MACE-MPA-0 (machine-learned potential) run on ordered Mg0.5Cd0.25Zn0.25O in Amm2 (remark: without LO-TO splitting) finished: highest optical phonon frequency at Γ = 565 cm⁻¹
r²SCAN run on 4H-ZnSe in P63mc, (10-10) surface, 6.9 Å film finished: avg. NN distance r_NN = 2.362 Å, vertical distance between the film's topmost and bottommost nuclei = 6.297 Å, smallest interatomic separation = 2.305 Å
GGA-PBEsol run on CuNiS2 in P3m1, platinum-on-nickel substitution (site 3 of 3), substituted fraction x = 1/9 finished: a = 3.604 Å, c = 16.41 Å, average nearest-neighbor distance at the 3-coordinate dopant site = 2.332 Å, lattice volume change on a per-atom basis = 1.088 %
LAK run on InGa2N3 in I-4m2, neutral In vacancy, 30-atom cell finished: net spin magnetic moment per cell = 3 μ_B, max. atomic spin moment m_s = 0.482 μ_B
GGA-PBE run on NbRu3Al2(10-10) surface in P-3m1, d_slab = 11.3 Å finished: surface energy per unit area = 2.5 J m⁻²
r²SCAN run on matlockite-type SrFBr, tellurium-on-bromine substitution, substituted fraction x = 1/8 finished: calculated largest eigenvalue gap in the neighborhood of the Fermi level = 4.147 eV, calculated energy gap between occupied and unoccupied states = 0.000 eV
AM05 run on B2 RuAl in Pm-3m, (110) surface, 6.3 Å film finished: work function = 4.6 eV
MACE-MPA-0 (machine-learned potential) run on low quartz (silicon dioxide), neutral oxygen vacancy, 27-atom supercell, Si-rich conditions finished: formation energy = 1.5 eV